{"formula": "LaY", "sg": "R3m, #160", "case": "neutral lanthanum vacancy defect (Vac_La) (site 2 of 3), 24-atom cell, Y-rich", "xc": "DFT-r2SCAN", "defect formation energy [eV]": 2.05}
{"formula": "wurtzite AlP", "sg": "P63mc", "case": "(10-10) surface, 6.7 Å film", "xc": "PBE0@PBE", "ionization energy [eV]": 6.60}
{"formula": "CaFe₂Si₄O₁₂", "sg": "C2, #5", "case": "nitrogen at the oxygen position (N_O) (site 5 of 6), 1 in 24", "xc": "r²SCAN+rVV10", "remark": "not the ground state; doubtful: it includes the strain energy of another functional's geometry", "substitution energy [eV]": 4.63}
{"formula": "GaSc₂InO₆", "sg": "R3, #146", "xc": "MACE-MPA-0 (machine-learned potential)", "shear modulus (Hill average) [GPa]": 72.60, "Young's modulus (Hill average) [GPa]": 190.2, "elastic constant C11 [GPa]": 281.7, "elastic constant C12 [GPa]": 138.5, "elastic constant C13 [GPa]": 104.0, "elastic constant C33 [GPa]": 249.8}
{"formula": "LiAgGa2Te4", "sg": "I-4", "xc": "DFT-HSE06", "remark": "doubtful: it includes the strain energy of another functional's geometry", "energy of mixing from AgGaTe2 and LiGaTe2 in the I-42d structure [meV/atom]": -1.768}
{"formula": "SbFeO₃", "sg": "R3c, #161", "case": "tin at the antimony position (Sn_Sb), 1 in 6", "xc": "DFT-r2SCAN", "calculated widest gap near the Fermi level [eV]": 0.709, "calculated gap between filled and empty levels [eV]": 0.000}
{"formula": "WVS₂Se₂", "sg": "P3m1, #156", "case": "neutral interstitial oxygen atom (Oᵢ), 24-atom cell", "xc": "PBE+D3(BJ)", "remark": "doubtful", "density of states within about 0.4 eV of the Fermi level [states/eV per atom]": 0.259, "spin polarisation near the Fermi level [%]": -3.26}
{"formula": "PtNiSi", "sg": "F-43m, #216", "xc": "DFT-PBE", "lowest optical phonon at the zone centre (negative if imaginary) [cm⁻¹]": 197.0}
{"formula": "MoCrAl(110)", "sg": "I4mm, #107", "case": "6.5 Å film", "xc": "DFT-PBEsol", "remark": "doubtful", "density of states within about 0.2 eV of the Fermi level [states/eV per atom]": 0.812}
{"formula": "AlNbCSi", "sg": "R3m, #160", "xc": "vdW-DF-cx", "density of states within about 0.4 eV of the Fermi level [states/eV per atom]": 0.291}
{"formula": "Ba₂AlTaO₆", "sg": "Fm-3m, #225", "case": "cadmium at the aluminum position (Cd_Al), 1 in 4", "xc": "DFT-r2SCAN", "calculated gap between filled and empty levels [eV]": 0.000}
{"formula": "PtPdSi₂(010)", "sg": "P2₁/m, #11", "case": "7.1 Å film", "xc": "vdW-DF-cx", "work function [eV]": 4.80}
{"formula": "rutile TiO₂", "sg": "P4₂/mnm, #136", "case": "indium at the titanium position (In_Ti), 12.5% In", "xc": "DFT-PBEsol", "lattice constant a [Å]": 4.637, "lattice constant c [Å]": 2.987, "mean distance from the doped site to its 6 nearest neighbours [Å]": 2.127, "change in volume per atom [%]": 3.421}
{"formula": "PbO", "sg": "P4/nmm, #129", "case": "nanosheet, 1 layer", "xc": "r²SCAN+rVV10", "ionization energy [eV]": 4.97}
{"formula": "Cu₄Zn(110)", "sg": "I4/m, #87", "case": "12.3 Å film", "xc": "rSCAN", "remark": "doubtful: it includes the strain energy of another functional's geometry", "surface energy [J/m2]": 1.79}
{"formula": "β-Ga2O3", "sg": "C2/m", "case": "(100) surface, 18.2 Å film", "xc": "DFT-PBE", "ionization energy [eV]": 7.02}
{"formula": "TiCuAl₂", "sg": "P4/mmm, #123", "xc": "DFT-PBEsol", "remark": "without LO-TO splitting", "top optical phonon [cm-1]": 297}
{"formula": "TiNiGe(100)", "sg": "Pnma, #62", "case": "12.4 Å film", "xc": "DFT-PBE", "remark": "doubtful: it includes the strain energy of another functional's geometry", "surface energy [J/m2]": 2.35}
{"formula": "Co₃NiSi₈", "sg": "Pm-3m, #221", "case": "neutral nickel on the silicon site (Ni_Si), 24-atom cell", "xc": "DFT (LDA)", "density of states within about 0.4 eV of the Fermi level [states/eV per atom]": 0.397}
{"formula": "ScZn₃(0001)", "sg": "P6₃/mmc, #194", "case": "4.3 Å film", "xc": "DFT-PBE", "work function [eV]": 4.25}
{"formula": "PtS₂", "sg": "P-3m1, #164", "case": "nanosheet, 3 layers", "xc": "SCAN", "electron affinity [eV]": 4.84}
{"formula": "Ge₅Sn₂C₅", "sg": "Pm, #6", "xc": "PET-OMat-S (machine-learned potential)", "energy of formation [eV/atom]": 0.69}
{"formula": "NbSe₂", "sg": "P6₃/mmc, #194", "case": "nanosheet, 1 layer", "xc": "PBE+D3(BJ)", "density of states within about 0.2 eV of the Fermi level [states/eV per atom]": 0.700}
{"formula": "rock-salt NaBr", "sg": "Fm-3m", "case": "(001) surface, 9.1 Å film", "xc": "PET-OMat-S (machine-learned potential)", "surface energy [J/m2]": 0.11, "lab value": "surface energy 0.178 J/m² ((001) face, extrapolated to 0 K, cleavage or contact angle)"}